DFT results

Se in No. 154, at 4.5 GPa by DFT-PBEsol -> bulk modulus 63 GPa; vs experiment: Se (hexagonal, P3121) at ambient pressure: bulk modulus 7.9 GPa (piston displacement)
CsMgF3 in No. 221, +1.5% uniaxial strain along [111] by DFT-r2SCAN -> mean electron effective mass 0.44 m_e